{"compound": "Fe5PdNi6", "space_group": "Cmmm", "system": "-4.5% uniaxial strain along [100]", "method": "EAM (force field)", "strain energy Es [meV atom⁻¹]": 2.940, "σ_uniaxial (tensile > 0) [GPa]": -1.153}
{"compound": "Hg5Se4Te", "space_group": "P3m1", "system": "-1.5% uniaxial strain along [0001]", "method": "BEEF-vdW", "strain energy Es [meV atom⁻¹]": 1.123, "σ_uniaxial (tensile > 0) [GPa]": -0.710}
{"compound": "Fe3LaO9Sr2", "space_group": "No. 164", "system": "under biaxial strain of -0.5% in the (0001) plane", "method": "SevenNet-l3i5 (machine-learned potential)", "strain energy Es [meV atom⁻¹]": 0.391, "mean in-plane stress σ∥ (positive = tensile) [GPa]": -1.076}
{"compound": "Au6LuY", "space_group": "No. 25", "system": "+1.5% strain along the [001] axis, no transverse cell relaxation", "method": "PET-OMat-S (machine-learned potential)", "strain energy Es [meV atom⁻¹]": 2.306, "σ_uniaxial (tensile > 0) [GPa]": 2.370}